| compound | space group | system | theory | density of states within about 0.4 eV of the Fermi energy [states/eV per atom] | strain energy per atom [meV atom⁻¹] | average in-plane stress (tensile positive) [GPa] |
|---|---|---|---|---|---|---|
| NbSi5C6 | P3m1 | -0.8% (0001) biaxial strain | PBEsol | 0.202 | 2.768 | -4.379 |